Simulation summary

CoPdSi2 (P2_1)
functional: PET-OMat-S (machine-learned potential)
G_H: 52.56 GPa
E_Hill: 143.9 GPa
polycrystalline Poisson's ratio ν (Hill average): 0.368
v_L (polycrystal): 5.878 km/s
transverse elastic wave velocity in the polycrystal: 2.682 km/s
Θ_D (elastic): 386.9 K

IrCoSi2 (P2_1)
functional: PET-OMat-S (machine-learned potential)
G_H: 79.63 GPa
E_Hill: 214.5 GPa
polycrystalline Poisson's ratio ν (Hill average): 0.347
v_L (polycrystal): 5.728 km/s
transverse elastic wave velocity in the polycrystal: 2.773 km/s
Θ_D (elastic): 401.7 K

ZrSnS4 (P2/m)
functional: PET-MAD-S 1.6+D3(BJ) (machine-learned potential)
G_H: 21.68 GPa
E_Hill: 54.00 GPa
polycrystalline Poisson's ratio ν (Hill average): 0.245

In2CS (R3m)
functional: DFT-PBE
G_H: 28.25 GPa
E_Hill: 73.79 GPa
elastic stiffness constant C11: 123.4 GPa
elastic stiffness constant C12: 53.72 GPa
elastic stiffness constant C13: 28.59 GPa
elastic stiffness constant C33: 108.2 GPa